First-principles data

Formula  System  Theory  Remark  Result
Ru(0001) surface with a 1/4 ML p(2×2) oxygen adlayer in hcp hollow sites  surface Ru atom (bonded to 9 Ru, and to N of the adsorbate; 1.1 Å below the adsorbate-free surface's top heavy atom) beside intact adsorbed HNEtMe, surface coverage 0.99 nm⁻²  PBEsol ΔSCF on r²SCAN+rVV10 geometries  its lab check passed, but had no case like this  Ru 3d5/2 binding energy (referenced to the Fermi level, calibrated to one measured line) 279.72 eV; Ru 3d5/2 core-level shift with respect to the substrate line -0.27 eV
bare, unpassivated (110) RuAl  surface Ru atom (bonded to 6 Al and 4 Ru, and to Ru of the adsorbate; 0.1 Å above the adsorbate-free surface's top heavy atom; Ru-Al 2.53 to 2.63 Å, Ru-Ru 2.98 to 3.10 Å, Ru-adsorbate Ru 3.02 Å) beside intact adsorbed (benzene)(1,3-cyclohexadiene)ruthenium, surface coverage 1.00 nm⁻²  PBEsol ΔSCF on r²SCAN+rVV10 geometries  its lab check passed, but had no case like this; partly dissociated, with a bond stretched by over 18%; its calibration, in a metal, may not carry over; at best metastable, as a reacted form is lower  Ru 3d5/2 binding energy (referenced to the Fermi level, calibrated to one measured line) 278.68 eV